Computed values

[r²SCAN] Ba1 Pt2 Sc2 in I4/mmm: a-axis length = 4.542 angstrom, unit-cell parameter c = 11.83 angstrom
[r²SCAN] Heusler FeCo2Ge, substitutional Mo on the Ge site, 1 in every 8 substituted: a-axis length = 5.733 angstrom, average distance from the dopant site to its 8 nearest neighbors = 2.494 angstrom, lattice volume change on a per-atom basis = 1.573 %